Computed values

formula; method; remark; exchange rate per path for step descent at 25 °C [s⁻¹]; exchange rate per path for step descent at 100 °C [s⁻¹]; exchange rate per path for step descent at 250 °C [s⁻¹]; exchange rate per path for step descent at 400 °C [s⁻¹]
a single Zn adatom at an A step (with a square microfacet) of Ni(111); transition-state theory on r2SCAN+rVV10 with RPBE's prefactor; "this method missed its lab check on barriers; the prefactor is assumed, and may be tenfold off"; 99; 11000; 2.3e+06; 4.5e+07
a single Ti adatom at an A step (with a square microfacet) of Ir(111); transition-state theory on r2SCAN+rVV10; "this method missed its lab check on barriers; the prefactor is assumed, and may be tenfold off"; 0.024; 17; 30000; 1.9e+06